Computed values

Compound; Symmetry; System; Theory; Remark; Result
bond cleavage in gaseous RuO3F2⁻ yielding RuO2F2⁻ and a neutral O atom; -; -; ωB97M-V//ωB97X-D3(BJ); "not checked against measurements; unsure, as CCSD(T) disagrees; spin-contaminated"; energy change on dissociation at 0 K 2.99 eV
SnO2 (P42/mnm) with Br on 3.12% of the O sites (1.7×10²¹ cm⁻³); -; periodic array of neutral dopants, at the undoped r2SCAN lattice, site symmetry m, no spin-orbit coupling; r2SCAN; "not checked against measurements; another form is close in energy, and other methods may prefer it"; M_rms·V_cell for dopant scattering of electrons (q = 0.82 Å⁻¹, states 1.90 eV from Ec) 32 eV Å³
ZnGaInO4; P2/m, #10; defect pair of a W-for-In substitution and antisite Zn on the Ga sublattice (W_{In}–Zn_{Ga}), with its cations ordered, in its lowest form at each charge; HSE06; not checked against measurements; Ω_rel at q = 0 0.7 Å³
surface-bound CH3C(CH2)NH2 on silicon-terminated NiSi2(111); -; -; rev-vdW-DF2; -; "shortest interfacial C–Si bond, adsorbate C to surface Si 2.06 angstrom; longest carbon-carbon bond length in the adsorbate 1.48 angstrom; intramolecular C–N bond length of the adsorbed species 1.33 angstrom"
the gas-phase silylation MoO2Br2 + SiH2Cl2 → MoO2(SiHCl2)Br + HBr; -; -; CCSD(T)//ωB97X-D3(BJ); "not checked against measurements; its basis overbinds saddles with such heavy atoms, so the barrier is probably too low"; activation enthalpy at 298 K relative to the separated reactants on the singlet surface 162.9 kJ mol⁻¹
Co at the coincidence interface between Cu(111) and bcc Ta(110); -; one solute atom per 0.78 nm², matched at 14:10 surface cells, rotated by 10.2°, Ta strained by 3.1% and -2.7%; PBEsol; "the same calculation in r2SCAN missed its lab check; an idealized interface, with no sites tried inside the Ta; the conductor would break within itself first"; solute-induced change in the work of separation per solute atom in the Rice-Wang model, solute on the Cu side after fracture (negative = embrittling) 0.55 eV
clean amorphous Al2O3; -; "C atom (in C2H6Al; bonded to 3 H and Al, and to Al of the surface) of reacted AlMe3 (split into C2H6Al (on Al and O) and CH3 (on Al)), coverage 0.90 per nm²"; PBEsol ΔSCF on r²SCAN+rVV10 geometries; "not checked against measurements; one small patch, and a learned potential made the glass; other products may be lower"; C 1s XPS chemical shift vs. gas-phase Al(CH3)3 (its C bonded to 3 H and Al) 1.07 eV
SiHF* ⟶ SiH* + F* at the Si-terminated (011) facet of PtSi (lattice constants b < a < c); -; -; optB88-vdW//rev-vdW-DF2; not checked against measurements; ΔrE for separately adsorbed species -0.33 eV
gas-phase dissociation ZrCl(NMe2)⁻ → Zr(NMe2) + Cl⁻; -; -; ωB97M-V//ωB97X-D3(BJ); "not checked against measurements; a ground state's spin is unsure"; energy change on dissociation at 0 K 2.51 eV
Ti3O; P312; r2SCAN structure; HSE06 + Boltzmann transport with a constant mean free path; the same calculation in r2SCAN missed its lab check; "apparent charge-carrier density from the modulus of the mean Hall constant at 295 K 1.14 ×10²² cm⁻³; ratio of Hall mobility to mean free path (in nm) at 295 K 1.48 cm²/Vs"
AlN; -; antisite N on the Al sublattice (N_{Al}), charge +1, spin 1/2, about Cs symmetry, nucleus: N with 1 N at 1.44 Å and 3 Al at 1.98 to 2.11 Å, 1.44 Å from the atom with the most spin; HSE06; -; "¹⁴N Fermi contact hyperfine constant 0.64 MHz; ¹⁴N anisotropic hyperfine constant b (A∥ = a + 2b) 4.13 MHz; quadrupolar coupling constant CQ for nitrogen-14 5.97 MHz; quadrupole asymmetry parameter 0.18; N↑ − N↓ in the atom's Voronoi cell 0.062 electrons; site-projected net spin of s character (PAW sphere) 0.001 electrons"
the reaction COH* → CO* + H* on Ir(111); -; -; RPBE//rev-vdW-DF2; not checked against measurements; ΔrE for separately adsorbed species -0.86 eV
clean (-111)-oriented monoclinic HfO2 surface; -; "surface Hf atom (bonded to 6 O and H, and to C of the adsorbate; 0.8 Å below the adsorbate-free surface's top heavy atom) beside intact adsorbed GaEt3, coverage 0.76 per nm²"; HSE06 ΔSCF on r²SCAN+rVV10 geometries; "its lab check passed, but had no case like this; its calibration, in a metal, may not carry over; less sure for a transition metal in a compound"; Hf 4f7/2 BE (vs. E_vac of the adsorbate-free surface, one-point calibration to experiment) 21.63 eV
4H-SiC; P63mc; C on Si's site next to a vacancy of Si, 4H polytype, charge -1, spin 3/2, on the hexagonal site of Si and the quasi-cubic site of Si, about Cs symmetry, nucleus: Si with 4 C at 1.84 to 1.93 Å, 3.52 Å from the atom with the most spin, mean of 2 alike; HSE06; the isotropic part lacks core polarization; "Fermi-contact hyperfine coupling a for silicon-29 8.74 MHz; anisotropic part b of the silicon-29 hyperfine interaction (where A∥ = a + 2b) -0.31 MHz"
H2 on Rh(111); -; -; optB88-vdW//rev-vdW-DF2; the same calculation in rev-vdW-DF2 missed its lab check; Ead (negative = bound) -0.39 eV
diamond-cubic Ge; Fd-3m; Te on Ge's site, charge +2, no free-carrier scattering; HSE06 (partly with r²SCAN force constants) + T-matrix and Boltzmann transport; "the same calculation in r2SCAN missed its lab check on dopants that give free carriers; from a small supercell, whose images affect the defect strongly"; "phonon thermal conductivity at 300 K and a defect density of 1 × 10¹⁷ cm⁻³ 66.5 W/(m K); lattice thermal conductivity at 300 K for a defect concentration of 1 × 10¹⁸ cm⁻³ 66.1 W/(m K); κph (T = 300 K, n_def = 1 × 10¹⁹ cm⁻³) 63.0 W/(m K); lattice heat conductivity for 1 × 10²⁰ defects per cubic centimetre at 300 K 48.1 W/(m K); lattice thermal conductivity κL (300 K, 1e21 defects/cm³) 23.6 W/(m K)"
an O vacancy near the interface of SiO2 on Si0.75Ge0.25(001) strained to Si; -; 2.0 Å into the amorphous SiO2 from interface 1, total charge 0, reaction: Si-Si + H2O → Si-OH + H-Si; HISS + transition-state theory with a kT/h prefactor; "one path at one site in one model; not checked against measurements"; "log10 kf (kf in s⁻¹, ZPE-corrected) at 125 °C 0.9; log10 kf (kf in s⁻¹, ZPE-corrected) at 400 °C 6.0; log10(k_rev/s⁻¹) with zero-point energy correction at 125 °C -17.9; log10(k_rev/s⁻¹) with zero-point energy correction at 400 °C -5.1"
amorphous Ga-Zn-O with Ga:Zn = 1:1; -; Zn atom (bonded to 4 O at 1.90 to 2.08 Å), defect-free, quenched sample 2; r2SCAN; "such values missed their lab check; a learned potential made the glass; the sign means little, as η is near 1"; "⁶⁷Zn C_Q -23.9 MHz; η (EFG) 0.93"
AlI3* → AlI2* + I* on Mo(110); -; -; rev-vdW-DF2; "this method missed its lab check; the barrier may be too low, as DFT didn't follow the whole path; it probably has a faster way to split; no saddle, as the path falls straight to the products; a reactant or product has no intact minimum"; barrier along the proposed path, relative to the gas-phase reactant -4.33 eV
Si–Si bond cleavage by aqueous F⁻ at the (100)-like Si(OH)2-Si edge site of the H-terminated Si10 cage cluster; -; 3 further explicit waters, etchant at 1 mol/L, associative path; r²SCAN-D4/SMD//B3LYP-D4; this method missed its lab check; "activation free energy at 25 °C (largest rise from the reactants or any earlier minimum) 31.8 kJ mol⁻¹; log10 k (Eyring, per bond, k in s⁻¹, 25 °C, 1 M etchant) 7.2"
amorphous SiO2 with 4.1 OH per nm²; -; "HfCl4 adsorbed on a full inhibitor layer of butyltrihydroxysilane (bound by Si(nBu)(OH)3 + H* → SiC4H11O2* + H2O; 2.8 per nm²), less one molecule per cell,, 1.45 nm² cell"; optB88-vdW//r²SCAN+rVV10; "not checked against measurements; one patch of a glass that a learned potential made; the slab has a lower form"; molecular ΔE_ads (negative for binding) -1.70 eV
hydrogen transfer from adsorbed C2H5 to the Si-terminated (10-11) surface of hexagonal MoSi2 to form adsorbed C2H4; -; -; optB88-vdW//rev-vdW-DF2; not checked against measurements; ΔrE for separately adsorbed species -0.09 eV
the gas-phase dissociative electron attachment e⁻ + SnH3Cl → SnH3 + Cl⁻; -; -; PBE0-D3(BJ)//ωB97X-D3(BJ); not checked against measurements; minimum energy thermochemically required for the reaction at 0 K 0.40 eV
AlH3Cl* → AlH2Cl* + H* on Al/Co-terminated CoAl(110); -; -; r²SCAN+rVV10//rev-vdW-DF2; "the same calculation in rev-vdW-DF2 missed its lab check; the barrier may be too low, as DFT didn't follow the whole path; the slab's lower magnetic state isn't used"; activation energy from the adsorbed reactant 0.04 eV
TiO2 (anatase, 8 f.u. cell, 6 Ge in place of Ti); -; one quasi-random cell, stress-free; HSE06 on r²SCAN+rVV10 geometries; "the same calculation in r2SCAN+rVV10 missed its lab check; these methods wrongly put other TiO2 phases below rutile"; energy difference ΔE relative to the rutile structure 98.0 meV per formula unit
CN on Cu(111); -; -; r²SCAN+rVV10//rev-vdW-DF2; the same calculation in rev-vdW-DF2 missed its lab check; formation energy referenced to gas-phase CH4, NH3 and H2 2.87 eV
gaseous OsBr3; -; name: osmium tribromide; ωB97M-V without VV10//ωB97X-D3(BJ); -; permanent dipole moment 0.12 D
α-AlF3; R-3c, #167; La-for-Al substitution (La_{Al}); HSE06; -; "closest lanthanum–fluorine distance, charge state +2 2.21 angstrom; off-center displacement of La (charge state +2) 0.63 angstrom; closest lanthanum–fluorine distance, charge state +1 2.22 angstrom; off-center displacement of La (charge state +1) 0.33 angstrom; closest lanthanum–fluorine distance, charge state 0 2.21 angstrom; off-center displacement of La (charge state 0) 0.25 angstrom"
β-phase Si3N4(0001) covered by 6.0 OH and 6.0 NH per nm²; -; "MoO2Cl2 adsorbed on a full inhibitor layer of bis(dimethylamino)dimethylsilane (bound by SiMe2(NMe2)2 + H* → SiC4H12N* + C2H7N; 2.0 per nm²), less one molecule per cell,, 1.50 nm² cell"; r²SCAN+rVV10; the slab has a lower form; "shortest distance from the molecule's O to the surface's H 1.81 angstrom; shortest distance from the molecule's Mo to the surface's O 2.22 angstrom; height of the precursor Mo atom above the topmost heavy atom of the undisturbed layer -0.7 angstrom; net QTAIM (Bader) charge of the adsorbed species -0.11 e"
amorphous HfF4; -; top Hf atom (originally bonded to 6 F) carrying 4 Cl (the surface has 4 F fewer), 1.39 nm² cell; r²SCAN+rVV10; "a state may be metastable; one site of one small amorphous model"; "atoms-in-molecules (AIM) Bader charge of Hf 2.57 e; total ligand charge by Bader partitioning -2.43 e; Hf atom outward displacement 0.35 angstrom; shortest Hf–surface bond length 2.12 angstrom; number of remaining Hf–surface bonds 2"
isolated neutral C–Cu diatomic system; -; lowest electronic state found, spin-unrestricted; scalar-relativistic r²SCAN; -; "number of spin-up minus spin-down electrons with the atoms 0.125 Å apart 1; number of spin-up minus spin-down electrons with the atoms 0.15 Å apart 1; number of spin-up minus spin-down electrons with the atoms 0.2 Å apart 1; number of spin-up minus spin-down electrons with the atoms 0.25 Å apart 1; number of spin-up minus spin-down electrons with the atoms 0.3 Å apart 1; number of spin-up minus spin-down electrons with the atoms 0.35 Å apart 1"
3C polytype of SiC (F-43m) with tin substituting for 3.12% of the carbon at a dopant density of 1.5×10²¹ cm⁻³; -; periodic array of neutral dopants, at the undoped r2SCAN lattice, no spin-orbit coupling; TASK on r²SCAN geometries; not checked against measurements; M_rms·V_cell for dopant scattering of electrons (q = 1.44 Å⁻¹, states 0.00 eV from Ec) 110 eV Å³